Computed values

HISS gives near-interface oxygen vacancy in a-La2O3/a-SiO2 (site in the amorphous SiO2 film, 5.8 Å off interface 2, CN = 2 (Si)) (remark: one site in one model; a metastable level in HSE06; the same calculation in HSE06 missed its lab check) a trap energy ET − EV for the +1/0 transition, with respect to the a-La2O3 valence band of 1.86 eV.